Simulation summary

Compound, Case, Functional, Remark, Result
amorphous SiCN:H dielectric whose H atomic fraction is 39% (represented by Si36N22C28H54), "reaction Si-CH3 + CH3OH → Si-OCH3 + CH4 of one molecule with one Si-CH3 bond, lowest of all such bonds tested", r2SCAN+rVV10, this method missed its lab check on reaction energies; the glass is a bond-switching model, "energy of reaction (referenced to the free gas and pristine glass, with the byproduct desorbed to the gas phase, negative when favorable) -1.56 eV"
"CH2N* → CH2* + N* on C49 TiSi2(021) (Si-terminated, a < c < b setting)", -, r2SCAN+rVV10//rev-vdW-DF2, not checked against measurements, "reaction energy relative to isolated adsorbed species, without coadsorbate interactions -0.70 eV"
amorphous SiO2 with 4.1 OH per nm², "reaction [C4H10O2Si]H* + Hf(NMe2)4 → [C4H10O2Si]Hf(NMe2)3* + HNMe2 (Hf(NMe2)4 = tetrakis(dimethylamido)hafnium) at a full inhibitor layer of butyltrihydroxysilane (bound by Si(nBu)(OH)3 + H* → SiC4H11O2* + H2O; 2.8 per nm²), 1.45 nm² cell", r2SCAN+rVV10, not checked against measurements; one patch of a glass that a learned potential made; the slab has a lower form, E(adsorbed products) − E(separated reactants) -2.03 eV; E(separated products) − E(separated reactants) -1.31 eV
surface reaction CH3CH(CH2)NC(CH3)NCH(CH3)CH3_ads → CH3CH(CH3)NC(CH3)N_ads + CH3CHCH2_ads at the Al/Ni-terminated (110) surface of NiAl, -, rev-vdW-DF2, not checked against measurements, "reaction energy relative to isolated adsorbed species, without coadsorbate interactions -0.24 eV"
amorphous Al2O3 with 7.2 OH per nm², "reaction [C4H9O3P]H* + MoOCl4 → [C4H9O3P]MoOCl3* + HCl at a full inhibitor layer of butylphosphonic acid (bound by BuPO3H2 + OH* → PC4H10O3* + H2O; 5.4 per nm²), less one molecule per cell,, 1.11 nm² cell", rev-vdW-DF2//r2SCAN+rVV10, not checked against measurements; a chelated product may be lower; one patch of a glass that a learned potential made; the reference layer relaxed to a lower form; the slab has a lower form, E(adsorbed products) − E(separated reactants) -0.44 eV; E(separated products) − E(separated reactants) -0.30 eV
bare a-InGaZnO4, "etch step (*Cl)(*O)2ZnCl → the surface without it + ZnCl2(g) (ZnCl2 leaving; once the site has reacted with 2 HCl), 1.16 nm² supercell", HSE06-D3(BJ)//r2SCAN+rVV10, not checked against measurements; one patch of a glass that a learned potential made; other bonds change too, net reaction energy after product desorption 1.94 eV
H2O(a) → OH(a) + H(a) on the Rh(111) surface with a preadsorbed oxygen density of 7.9 atoms/nm², supercell area of 1.01 nm², RPBE//rev-vdW-DF2, "not checked against measurements; the layer rearranges into a higher form than its reference, and a lower one may exist; the search may have missed a lower arrangement of the layer", "reaction energy relative to isolated adsorbed species, without coadsorbate interactions 1.21 eV"
CHNH2* → NH2* + CH* on Al-terminated Al3Ta(110), -, r2SCAN+rVV10//rev-vdW-DF2, not checked against measurements, "reaction energy relative to isolated adsorbed species, without coadsorbate interactions -1.11 eV"
amorphous HfSiO4, "reaction Hf-O + HCl → Hf-Cl + H-O of one molecule with one Hf-O bond, at one 1.95 Å bond picked for a low product, with the attacked Hf bonded to 6 O, and the leaving O to 2 Hf at an angle of 107° to the bond", r2SCAN+rVV10, this method missed its lab check on reaction energies; a learned potential made the glass; other bonds change too; the search is unsure in glasses with a metal; the molecule splits at another bond first; the attacked bond doesn't fully break, "reaction energy ΔE referenced to the isolated molecule and the bare glass, negative if favorable -1.46 eV"
surface reaction CHCHCHCCH_ads → CHCCHCHC_ads + H_ads on single-crystal Cu(111), -, rev-vdW-DF2, not checked against measurements, "reaction energy relative to isolated adsorbed species, without coadsorbate interactions 0.46 eV"
bond cleavage in adsorbed CH2NCH2 yielding CH2NCH* + H* on the Mo/Si termination of tetragonal MoSi2(110), -, optB88-vdW//rev-vdW-DF2, not checked against measurements, "reaction energy relative to isolated adsorbed species, without coadsorbate interactions 0.13 eV"
β-Si3N4(0001) bearing 6.0 NH2 groups and 6.0 NH groups per nm², "reaction N-H* + Si(nPr)Cl3 → N-Si(nPr)Cl2* + HCl (first ligand exchange), 1.50 nm² supercell", ωB97M-V//r2SCAN+rVV10 with a CCSD(T) cluster correction, not checked against measurements; other bonds change too, "E(separated products) − E(separated reactants) -0.29 eV; E_rxn with the gaseous product still adsorbed, relative to the separated reactants -1.15 eV; E_des (product) 0.86 eV"